Simulation summary

Formula, Space group, System, Method, Remark, Result
Cr2SiO4, "Fddd, #70", "(111) face, top layer Cr, then O, from the bulk band edges", r2SCAN+U, -, electron affinity 2.23 eV
MnU2N3, "Immm, #71", "(101) face, top layer U, then N", r2SCAN meta-GGA, -, surface energy 1.80 J/m2
4H-SiC, P63mc, Cl on C's site next to Ti on Si's site, HSE06 hybrid DFT, -, binding energy (positive if they attract) (Cl_C(+3) + Ti_Si(0) → Cl_C–Ti_Si(+3)) 1.16 eV; binding energy (positive if they attract) (Cl_C(+2) + Ti_Si(0) → Cl_C–Ti_Si(+2)) 1.39 eV; binding energy (positive if they attract) (Cl_C(+1) + Ti_Si(0) → Cl_C–Ti_Si(+1)) 1.36 eV; binding energy (positive if they attract) (Cl_C(0) + Ti_Si(0) → Cl_C–Ti_Si(0)) 1.21 eV; binding energy (positive if they attract) (Cl_C(-1) + Ti_Si(0) → Cl_C–Ti_Si(-1)) 1.05 eV
CuPt2S4, "P2/m, #10", "substitutional fluorine on the sulfur site, Wyckoff site 2m, x = 0.25, y = 0, z = 0.76", HSE06 hybrid DFT, further charges may be stable, transition level above valence band (+1/-1) 0.87 eV; transition level below conduction band (+1/-1) 0.03 eV
Ca0.5Sr0.5WO4, "I41/a, #88", statistically disordered mixed crystal, HSE06 hybrid DFT, -, computed band gap with spin-orbit coupling 5.83 eV; computed gap bowing 0.03 eV
stibioclaudetite (SbAsO3), -, "hydrogen at an interstitial site, growth conditions most conducive to defect formation", r2SCAN+rVV10 with HSE06 band edges, -, formation energy with Fermi level in mid gap 1.09 eV
B-Ta2O5, C2/c, interstitial Zn, DD-RSH-CAM, further charges may be stable, transition level above valence band (+2/+1) 4.95 eV; transition level below conduction band (+2/+1) 0.76 eV
Ag2SnTe2Se, "Cmc21, #36", vacancy on the tin sublattice, r2SCAN+rVV10 with HSE06 band edges, -, unpaired electrons (charge 0) 0.00; unpaired electrons (charge -1) 1
ordered Zr2.5Ti0.5Zn2, "P4/mmm, #123", "(100) face, top layer 5 Zr, then TiZn4", r2SCAN meta-GGA, -, work function 3.75 eV
defect chalcopyrite ZnGa2S4, -, native gallium interstitial, HSE06 hybrid DFT, -, transition level above valence band (+3/+1) 2.07 eV; transition level below conduction band (+3/+1) 1.48 eV; transition level above valence band (+1/0) 3.22 eV; transition level below conduction band (+1/0) 0.32 eV; transition level above valence band (0/-1) 3.31 eV; transition level below conduction band (0/-1) 0.24 eV
La11Y5O24, "C2, #5", -, r2SCAN meta-GGA, -, energy above hull 26 meV/atom; cohesive energy 7.02 eV/atom; density 5.66 g/cm³
Fe8Al, "I4/mmm, #139", "(110) face, top layer Fe2Al, then 3 Fe", r2SCAN meta-GGA, -, work function 4.75 eV